Simulation summary

formula & system & functional & remark & result \\
\hline
amorphous indium-gallium oxide (1:5 In:Ga) & O atom (neighbours Ga at 1.87 Å (which has 4 O), Ga at 1.88 Å (5 O), Ga at 1.90 Å (3 O); 2.64 Å from the defect) at interstitial H (charge -1; as H on metal; nearest metals Ga at 1.5 Å, Ga at 3.0 Å, Ga at 3.0 Å, Ga at 3.2 Å and Ga at 3.3 Å) & LAK on r2SCAN geometries & such values missed their lab check; a learned potential made the glass; usually not the lowest form at this charge & ¹⁷O quadrupole coupling C_Q (eQV_zz/h) 5.33 MHz; quadrupolar asymmetry 0.30 \\
amorphous indium-zinc oxide (1:2 In:Zn) & O atom (bonded to 2 In and 2 Zn at 2.00 to 2.20 Å), defect-free, quenched sample 7 & r2SCAN with semicore states & such values missed their lab check; a learned potential made the glass & ¹⁷O quadrupole coupling C_Q (eQV_zz/h) -2.76 MHz \\
amorphous InGaZnO$_{4}$ generated with a cooling rate of 3 K/ps & O atom (bonded to 2 In and 2 Ga; 3.56 Å from the defect) at an O vacancy (charge +2; the missing O was bonded to 1 In, 1 Ga and 1 Zn; nearest metals In at 2.1 Å, Ga at 2.4 Å, Zn at 2.7 Å, Ga at 3.6 Å and Ga at 3.7 Å) & HSE06 on r2SCAN geometries & such values missed their lab check; a learned potential made the glass; includes a lasting rearrangement of the glass & ¹⁷O quadrupole coupling C_Q (eQV_zz/h) -2.99 MHz \\
amorphous In-Ga-Zn-O (In:Ga:Zn = 1:4:1) & O atom (bonded to 3 Ga; 3.02 Å from the defect) at an O vacancy holding one H (charge -1; as H on metal; the missing O was bonded to 3 Ga; nearest metals Ga at 1.7 Å, Ga at 1.7 Å, Ga at 1.7 Å, Ga at 3.5 Å and Ga at 3.7 Å) & LAK on r2SCAN geometries & such values missed their lab check; a learned potential made the glass; metals trap two of the electrons, and in HSE06 such forms are almost never as stable as charge +1 & ¹⁷O quadrupole coupling C_Q (eQV_zz/h) 4.01 MHz \\
amorphous In-Ga-Zn-O (In:Ga:Zn = 1:3:6) & O atom (bonded to 1 Ga and 2 Zn; 2.85 Å from the defect) at interstitial H (charge +1; as a hydroxyl; nearest metals Zn at 2.5 Å, Zn at 2.5 Å, Zn at 2.6 Å, Ga at 3.1 Å and In at 3.6 Å) & r²SCAN & such values missed their lab check; a learned potential made the glass; includes a lasting rearrangement of the glass & ¹⁷O quadrupole coupling C_Q (eQV_zz/h) 5.07 MHz; quadrupolar asymmetry 0.21 \\
amorphous In-Zn oxide (In:Zn = 5:1) & O atom (bonded to 4 In; 3.09 Å from the defect) at interstitial H (charge -1; as a hydroxyl; nearest metals In at 2.5 Å, In at 2.6 Å, In at 2.6 Å, In at 2.8 Å and In at 2.9 Å) & r²SCAN & such values missed their lab check; a learned potential made the glass; it may ionize in a larger cell; metals trap two of the electrons, and in HSE06 such forms are almost never as stable as charge +1 & ¹⁷O quadrupole coupling C_Q (eQV_zz/h) 2.97 MHz; quadrupolar asymmetry 0.39 \\
amorphous gallium-zinc oxide (1:5 Ga:Zn) & O atom (bonded to 1 Ga and 2 Zn; to 1 Ga and 3 Zn without the defect; 1.54 Å from the defect) at interstitial H (charge -1; as a hydroxyl; nearest metals Ga at 2.2 Å, Ga at 2.5 Å, Zn at 2.6 Å, Zn at 2.6 Å and Zn at 2.9 Å) & HSE06 on r2SCAN geometries & such values missed their lab check; a learned potential made the glass; it may ionize in a larger cell; metals trap two of the electrons, and in HSE06 such forms are almost never as stable as charge +1 & ¹⁷O quadrupole coupling C_Q (eQV_zz/h) -3.65 MHz \\
non-crystalline Ga$_{2}$O$_{3}$ & O atom (bonded to 3 Ga at 1.84 to 1.91 Å), defect-free, quenched sample 7 & r2SCAN with semicore states & such values missed their lab check; a learned potential made the glass & ¹⁷O quadrupole coupling C_Q (eQV_zz/h) 5.30 MHz \\